Compound	Space group	Case	Method	Remark	log₁₀ K_eq for the pairing reaction X + Y ⇌ XY at 100 °C (dilute limit, concentrations normalized per host atom)	log₁₀ K_eq for the pairing reaction X + Y ⇌ XY at 400 °C (dilute limit, concentrations normalized per host atom)
Mo	Im-3m, #229	Ta_Mo + C_i defect complex, 108-atom host supercell	RPBE on rescaled r2SCAN geometries	not checked against measurements; only an order of magnitude, with no vibrational entropy	2.6	1.8
Al	Fm-3m, #225	Ti_Al + B_i defect complex, 108-atom host supercell	RPBE on rescaled r2SCAN geometries	not checked against measurements; the interaction reaches far, so further shells and periodic images may matter; only an order of magnitude, with no vibrational entropy	4.6	3.0
Ir	Fm-3m, #225	Mn_Ir + C_i defect complex, 108-atom host supercell	RPBE on rescaled r2SCAN geometries	not checked against measurements; the functionals find different magnetic states; only an order of magnitude, with no vibrational entropy	4.8	3.1
Cu	Fm-3m, #225	substitutional Co-Cl pair (both on Cu sites), 108-atom host supercell	PBEsol on rescaled r2SCAN geometries	not checked against measurements; only an order of magnitude, with no vibrational entropy	2.3	2.0